Ga2STe2 [R-3m] / DFT-r2SCAN / calculated Eg: 0.00 eV